Ga6AlSb7 in Imm2, +1% biaxial strain in the (001) plane, other dimensions held by GGA-PBEsol -> energy relative to the unstrained cell 1.868 meV/atom, mean in-plane stress, positive in tension 1.122 GPa
α-Ge3N4, -1.6% biaxial strain parallel to (0001) by GGA-PBE (remark: doubtful) -> hole mass (harmonic mean over directions) 1.469 m_e, energy relative to the unstrained cell 7.228 meV/atom
NaNiAlF6 in P321 by PBE+U -> volume 11.6 Å³ per atom
rhombohedral B5P3As2 in R3m, No. 160, +3% (0001) biaxial strain, out-of-plane dimension fixed by PBE0 -> theoretical band gap 2.48 eV
orthorhombic SiSn in Fmmm, No. 69, -2.4% biaxial strain parallel to (010) by rSCAN -> lowest optical phonon at the zone centre (negative if imaginary) 76.67 cm⁻¹
monoclinic Ti3TaSi3Ge in Pm, No. 6 by GGA-PBEsol -> volume 14.9 Å³ per atom
hcp Zn in P63/mmc, +2.25% biaxial strain in the (11-20) plane, other dimensions held by vdW-DF (remark: without LO-TO splitting) -> highest zone-center phonon frequency 146 cm⁻¹ [experimental value: unstrained Zn (hcp, P63/mmc): highest zone-centre phonon 4.57 THz, or 152 cm⁻¹ (80 K, Γ3+ mode)]
CsAgCrF6 in Imma by r²SCAN -> net magnetic moment 0.00 μB per atom